{"compound": "Si(100)-p(2×2) (clean, buckled dimers)", "system": "C atom (bonded to 3 H and C; one of 2 alike) of intact adsorbed HNEt2, areal coverage of 0.85 per square nanometer", "method": "r²SCAN+rVV10", "bond length C-H [Å]": 1.09, "bond length C-C [Å]": 1.51, "height above the adsorbate-free surface's top heavy atom [Å]": 2.7}
{"compound": "amorphous SiO2 with 4.1 OH per nm²", "system": "C atom (in a molecule with no bond to the surface; bonded to 3 H and C; C-C 1.52 Å) of intact adsorbed (2,4-dimethylpentadienyl)(ethylcyclopentadienyl)ruthenium, coverage 0.69 per nm²", "method": "r²SCAN+rVV10", "remark": "one small patch, and a learned potential made the glass; the surface is metastable, as it has a lower form", "bond length C-H [Å]": 1.09, "height above the adsorbate-free surface's top heavy atom [Å]": 0.3}
{"compound": "hydroxylated monoclinic HfO2(-111) surface (2.3 terminal OH/nm², 2.3 bridging OH/nm²)", "system": "C atom (in C6H17HfN2; bonded to 2 H, N and C; one of 2 alike) of the adsorbed product of the step O-Hf(NEtMe)3* → O-HfH(NEtMe)2* + MeN=CHMe (earlier: Hf(NEtMe)4 binds at O-H and loses NEtMe as HNEtMe), areal coverage of 0.76 per square nanometer", "method": "r²SCAN+rVV10", "remark": "the product may have lower forms", "bond length C-H [Å]": 1.10, "bond length C-N [Å]": 1.45, "bond length C-C [Å]": 1.52, "height above the adsorbate-free surface's top heavy atom [Å]": 3.8}
{"compound": "clean α-Al2O3(0001)", "system": "C atom (in C5H5; bonded to H and 2 C, and to Al of the surface) of reacted ZrCp(NMe2)3 (split into C6H18N3Zr (on Al and O) and C5H5 (on Al)), areal coverage of 0.73 per square nanometer", "method": "r²SCAN+rVV10", "remark": "other products may be lower", "bond length C-H [Å]": 1.09, "bond length C-C [Å]": 1.45, "bond length C-Al (to the surface) [Å]": 2.05, "height above the adsorbate-free surface's top heavy atom [Å]": 2.6}
{"compound": "Ir(111) with one fcc-bound O atom per four top-layer Ir atoms (2×2 periodicity)", "system": "C atom (bonded to 3 H and C) of intact adsorbed (1,3-cyclohexadiene)(methylcyclopentadienyl)iridium, areal coverage of 0.98 per square nanometer", "method": "r²SCAN+rVV10", "bond length C-H [Å]": 1.09, "bond length C-C [Å]": 1.49, "height above the adsorbate-free surface's top heavy atom [Å]": 3.9}
{"compound": "bare Mo(110) surface", "system": "C atom (bonded to H and 2 C, and to Mo of the surface; C-C 1.43 to 1.45 Å, C-surface Mo 2.20 Å; one of 2 alike) of intact adsorbed pyridine, areal coverage of 0.89 per square nanometer", "method": "r²SCAN+rVV10", "bond length C-H [Å]": 1.08, "height above the adsorbate-free surface's top heavy atom [Å]": 2.3}
{"compound": "bare Ru(0001) surface", "system": "C atom (bonded to H, 2 C and Ru, and to Ru of the surface; one of 2 alike) of intact adsorbed RuCp2, areal coverage of 0.99 per square nanometer", "method": "r²SCAN+rVV10", "remark": "partly dissociated, with a bond stretched by over 18%; at best metastable, as a reacted form is lower", "bond length C-H [Å]": 1.19, "shortest bond length C-C [Å]": 1.44, "longest bond length C-C [Å]": 1.48, "bond length C-Ru [Å]": 2.52, "bond length C-Ru (to the surface) [Å]": 2.13, "height above the adsorbate-free surface's top heavy atom [Å]": 2.0}
{"compound": "bare C54-TiSi2(001)", "system": "C atom (bonded to 3 H and C) of intact adsorbed EtCOOH, coverage 0.64 per nm²", "method": "r²SCAN+rVV10", "remark": "the thin slab distorts; the surface is metastable, as it has a lower form; a bond of the surface opens", "bond length C-H [Å]": 1.09, "bond length C-C [Å]": 1.52, "height above the adsorbate-free surface's top heavy atom [Å]": 3.3}
{"compound": "gaseous 4-methylamino-3-penten-2-one (Hacnac)", "system": "C atom (bonded to H and 2 C), isolated, in vacuum", "method": "r²SCAN+rVV10", "bond length C-H [Å]": 1.08, "shortest bond length C-C [Å]": 1.38, "longest bond length C-C [Å]": 1.43}
{"compound": "amorphous InGaZnO4 with 6.9 OH per nm²", "system": "C atom (in a molecule with no bond to the surface; bonded to 3 H and C; one of 2 alike) of intact adsorbed Ru(EtCp)2, coverage 0.86 per nm²", "method": "r²SCAN+rVV10", "remark": "one small patch, and a learned potential made the glass; the surface is metastable, as it has a lower form", "bond length C-H [Å]": 1.09, "bond length C-C [Å]": 1.52, "height above the adsorbate-free surface's top heavy atom [Å]": 1.1}
{"compound": "gaseous tetraethoxygermane (Ge(OEt)4)", "system": "C atom (bonded to 3 H and C; one of 4 alike), isolated, in vacuum", "method": "r²SCAN+rVV10", "bond length C-H [Å]": 1.09, "bond length C-C [Å]": 1.51}
{"compound": "gaseous triethylaluminium (AlEt3)", "system": "C atom (bonded to 2 H, C and Al; one of 3 alike), isolated, in vacuum", "method": "r²SCAN+rVV10", "bond length C-H [Å]": 1.10, "bond length C-C [Å]": 1.53, "bond length C-Al [Å]": 1.96}